DFT results

1. H-passivated Si(100)-2×1 with each dimer atom bonded to one H, reaction Si-H* + Hf(MeCp)2Me2 → Si-Hf(MeCp)2Me* + CH4 (Hf(MeCp)2Me2 = dimethylbis(methylcyclopentadienyl)hafnium), 1.18 nm² supercell: ωB97M-V//r²SCAN+rVV10 (remark: not checked against measurements) final-state energy with products adsorbed, relative to reactants at infinite separation -1.43 eV, overall reaction energy, separated reactants to separated products -1.22 eV, E$_{des}$ of the gaseous product 0.22 eV
2. amorphous HfO$_{2}$ film surface with an areal OH density of 6.7/nm², (cyclopentadienyl)tris(dimethylamido)hafnium adsorbed on a full inhibitor layer of acetic acid (bound by AcOH + OH* → C2H3O2* + H2O; 6.7 per nm²), 1.19 nm² supercell: r²SCAN+rVV10 (remark: one patch of a glass that a learned potential made) smallest separation between an H atom of the molecule and an O atom of an inhibitor 2.45 Å, Hf height of the precursor above the pristine layer's top heavy atom 1.8 Å, sum of the Bader net atomic charges over the adsorbed molecule 0.02 e
3. unsupported 5-cation-layer ZrO$_{2}$ ($\bar{1}$11) slab cleaved from the monoclinic P21/c phase, HCl adsorbed on both faces, 1 per 44 Å² on each: r²SCAN+rVV10 (remark: not checked against measurements; sensitive to the arrangement of H) magnitude of the vacuum-level step across the film 0.00 eV, ionisation potential shift relative to the clean slab (measured from the bulk valence band maximum, averaged over the two faces) 0.19 eV
4. non-crystalline InGaZnO$_{4}$ formed by cooling at 270 kelvin per picosecond, O atom (bonded to 3 In at 2.00 to 2.10 Å), defect-free quenched configuration #3: HSE06 on r²SCAN geometries (remark: such values missed their lab check; a learned potential made the glass) electric quadrupole coupling constant C_Q of the O-17 nucleus 6.40 MHz
5. alpha-alumina in #167, P$_\text{Al}$ defect, spin magnetic moments of 0 and 1 μB in charge states -2 and -3, respectively: HSE06 (remark: one charge is never the lowest (negative U)) mass-weighted structural difference ΔQ = (Σ m$_{i}$ ΔR_i²)^½ between charge states -2 and -3 3.02 amu^½ Å, maximum atomic displacement between charge states -2 and -3 0.36 Å
6. hydroxylated α-cristobalite SiO$_{2}$(101) surface with a single-silanol density of 4.9 OH/nm², etch step (*NH)3SiF + HCl(g) → (*NH)2SiClF + *NH2 (HCl breaking the Si-N back bond; NH in place of three of the site's O neighbours), 1.63 nm² surface cell: ωB97M-V//r²SCAN+rVV10 (remark: r2SCAN+rVV10 missed its lab check on barriers; a higher saddle may lie on the way; the saddle covers only a later part of the step; the saddle covers only part of the step) reverse barrier from an intermediate 0.25 eV
7. YPtSn in #62, after r2SCAN structural relaxation, unit cell with b < a < c: r²SCAN mean Fermi velocity v$_{F}$ 5.81 ×10⁵ m/s
8. CHNH* → CNH* + H* on Mo(111): RPBE//rev-vdW-DF2 (remark: not checked against measurements) Δ$_{r}$E for separately adsorbed species -0.43 eV
9. transition state of the gas-phase silylation InCp + SiH4 → In(SiH3) + CpH, on the singlet surface: ωB97X-D3(BJ) r_In–C (breaking bond) 2.93 Å, Mayer bond order (MBO) of the In–C bond being broken 0.54, r_H–Si (breaking bond) 1.81 Å, Mayer bond order (MBO) of the H–Si bond being broken 0.50, interatomic distance R(In-Si) of the incipient bond 2.90 Å, forming-bond In-Si Mayer BO 0.41
10. one Sr atom on free-standing graphene with a six-atom hole (one ring) whose 6 rim atoms each carry one H: r²SCAN+rVV10 (remark: not checked against measurements; assumes that the spin changes freely) penetration barrier through the sheet from the landing site 1.62 eV
11. aqueous equilibrium [In(C2O4)2(H2O)2]⁻ + C2O4²⁻ ⇌ [In(C2O4)3]³⁻ + 2 H2O, ligand, in any protonation state: oxalate: ωB97M-V/SMD//B3LYP-D4 with no outer waters (remark: this method missed its lab check; the method's mean absolute error on like measurements is 8.1 log units) log K for binding at 25 °C 13.4, standard reaction Gibbs energy at 25 °C -76.5 kJ mol⁻¹
12. dissociation of adsorbed CH$_{3}$NH$_{2}$ into adsorbed CH$_{3}$ and NH$_{2}$ on the Si-terminated TaSi$_{2}$(10$\bar{1}$2) surface: r²SCAN+rVV10//rev-vdW-DF2 (remark: the same calculation in rev-vdW-DF2 missed its lab check) activation energy from the adsorbed reactant 1.62 eV, transition-state energy relative to the gas-phase reactant 0.49 eV
13. single N-for-O substitution in an amorphous oxide with cation composition In:Ga:Zn = 1:2:1, O site with Ga–O = 1.84 Å, Zn–O = 1.92 Å and In–O = 2.10 Å before defect formation: HISS (remark: a learned potential made the glass; not checked against measurements, and a related check on crystals missed; a single hole may be bound too weakly; one site in one model; includes a lasting rearrangement of the glass) effective two-electron correlation energy (U_eff) 1.36 eV
14. gallium nitride in #186, (0001) I2 intrinsic stacking fault, at an electron carrier density n$_{e}$ of 2×10^20 cm^-3: r²SCAN (remark: not checked against measurements) planar fault energy 48.3 mJ/m²
15. the reaction cyclo[CH2CH2CH2CH2CH2CH]* → cyclo[CH2CH2CH2CH2CHCH]* + H* on Rh(111): harmonic transition-state theory on rev-vdW-DF2 (remark: this method missed its lab check on barriers) log10(k$_{1}$/s⁻¹), forward step, T = 200 °C 8.1, log10(k$_{1}$/s⁻¹), forward step, T = 300 °C 9.0, log10(k$_{1}$/s⁻¹), forward step, T = 400 °C 9.6, log10(k$_{rev}$/s⁻¹) at 300 °C, per site at unit coverages 5.0
16. the reaction AlHF* → AlF* + H* on Al/Rh-terminated RhAl(110): harmonic transition-state theory on optB88-vdW//rev-vdW-DF2 (remark: the same calculation in rev-vdW-DF2 missed its lab check on barriers) log10(k$_{rev}$/s⁻¹) at 300 °C, per site at unit coverages 11.9